[PBEsol ΔSCF on r2SCAN+rVV10 geometries] gaseous nitrous oxide (N2O), N atom (bonded to N), in the isolated-molecule limit: N 1s ionization potential (IP, relative to vacuum, aligned to one experimental line) = 408.47 eV, N 1s XPS peak shift in binding energy, referenced to N with 3 bonded H neighbours in NH₃ vapour = 2.95 eV